Compound, Symmetry, System, Theory, Remark, Result
bare a-HfO₂, -, "reaction Hf(CF3COO)* + CF3COOH(g) → Hf(CF3COO)2* + H* (on O) at a top Hf atom (originally bonded to 5 O), 1.19 nm² cell", HSE06-D3(BJ)//r²SCAN+rVV10, not checked against measurements; a state may be metastable; one patch of a glass that a learned potential made, reaction energy of the ligand's uptake -2.11 eV
near-interface H interstitial in the m-HfO₂(001)/a-SiO₂ stack, -, "1.5 Å into the amorphous SiO2 from interface 1, bonded to 1 O at charge +1, bonded to 1 Hf + 1 Si at charge -1", HSE06, "one site in one model; the H stays a proton, with its electrons on the stack's own atoms; this method missed its lab check", effective correlation energy U (charge 0) -2.44 eV
"bare ruthenium(0001) versus amorphous SiO₂, OH coverage 4.1 nm⁻²", -, "initial uptake of tricarbonyl(1,3-cyclohexadiene)ruthenium after the inhibitor trimethoxy(propyl)silane (100 Pa; a layer with a one-molecule gap in each cell wherever it stays), precursor at 10 Pa", transition-state theory on rev-vdW-DF2//r²SCAN+rVV10 (no better than guessing on published processes), "this method missed its lab check on sticking probabilities; first steps on ideal surfaces, not a film's selectivity; one patch of a glass that a learned potential made; the limits are for a further step that takes 1 s or no time; the slab has a lower form; this approach missed its lab check on selectivity; uptake on Ru(0001) may be too high; uptake on SiO2 may be too low", lower limit of log10 of the uptake rate on Ru(0001) over that on SiO2 (150 °C) 5.1; lower limit of log10 of the uptake rate on Ru(0001) over that on SiO2 (250 °C) 5.2; lower limit of log10 of the uptake rate on Ru(0001) over that on SiO2 (350 °C) 5.3; upper limit of log10 of the uptake rate on Ru(0001) over that on SiO2 (150 °C) 14.5; upper limit of log10 of the uptake rate on Ru(0001) over that on SiO2 (250 °C) 14.6; upper limit of log10 of the uptake rate on Ru(0001) over that on SiO2 (350 °C) 12.9
Al3Ir, P63/mmc, -, r²SCAN + SOC, not checked against measurements; the lattice has imaginary phonons at 295 K in one or more functionals, ballistic conductance per area (across the (0001) plane) 0.335 ×10¹⁵ S/m²; ballistic conductance per area (across the (10-10) plane) 0.229 ×10¹⁵ S/m²; ballistic conductance per area (across the (11-20) plane) 0.233 ×10¹⁵ S/m²; ballistic conductance per area (across the (10-11) plane) 0.252 ×10¹⁵ S/m²; ballistic conductance per area (mean over all planes) 0.266 ×10¹⁵ S/m²
the aqueous cleavage of the Mo-O bond of MoO2(OH)-OMoO2OH (a cluster model of MoO3) by two HF, -, "3 further explicit waters, etchant at 1 mol/L, its parts already together, a path on which the metal first binds the new group", ωB97M-V/C-PCM//B3LYP-D4, "this method missed its lab check; includes the metal's uptake of water; the metal may hold too few waters; forms with a further bridge, which can be much lower, were left out", "Gibbs energy of the reactant complex relative to the separated reactants (25 °C) 41.1 kJ/mol; Gibbs energy of the first transition state relative to the separated reactants (Mo-F forms, 25 °C) 43.9 kJ/mol; Gibbs energy of the first intermediate relative to the separated reactants (with the bond whole and a new group other than water on the metal, 25 °C) -6.1 kJ/mol; Gibbs energy of the second transition state relative to the separated reactants (Mo-F forms and H transfer, 25 °C) -8.3 kJ/mol; Gibbs energy of the second intermediate relative to the separated reactants (with the bond whole and a new group other than water on the metal, 25 °C) -36.9 kJ/mol; Gibbs energy of the third transition state relative to the separated reactants (H transfer, 25 °C) -22.1 kJ/mol"
AgPt₅Si, P4/mmm, "(001) top surface, current along [100], single crystal with fully diffuse surfaces", r²SCAN + a Boltzmann size-effect model, not checked against measurements; its bulk resistivity comes from a calculation that missed its lab check, square-wire resistivity at 295 K (5 nm wide) 31.8 μΩ cm; square-wire resistivity at 295 K (10 nm wide) 22.2 μΩ cm; square-wire resistivity at 295 K (20 nm wide) 17.2 μΩ cm
amorphous In-Zn-O with In:Zn = 1:1, -, "In atom (bonded to 5 O; 2.09 Å from the defect) at an O vacancy (charge +2; the missing O was bonded to 2 In and 1 Zn; nearest metals In at 2.1 Å, Zn at 2.2 Å, In at 2.3 Å, Zn at 2.9 Å and In at 2.9 Å)", HSE06 on r²SCAN geometries, "such values missed their lab check, which had only other elements; a learned potential made the glass; the sign means little, as η is near 1", quadrupole coupling C_Q of ¹¹⁵In 271 MHz
gaseous CoCl2(C2H4), -, name: dichloro(ethylene)cobalt, r²SCAN-D4//ωB97X-D3(BJ), not checked against measurements, vertical ionization energy 8.97 eV; vertical electron affinity 2.16 eV; adiabatic electron affinity 2.81 eV; anion vertical detachment energy 3.05 eV